## Bi8Te9S3 in Pm
MACE-MPA-0 (machine-learned potential) results
remark: doubtful: it includes the strain energy of another functional's geometry
Bi₂S₃–Bi₂Te₃ mixing energy (Pnma endmembers as reference): 20.50 meV per atom

## Bi₄TeS₅ in Pmn2₁
MACE-MPA-0 (machine-learned potential) results
remark: doubtful: it includes the strain energy of another functional's geometry
Bi₂S₃–Bi₂Te₃ mixing energy (Pnma endmembers as reference): 29.02 meV per atom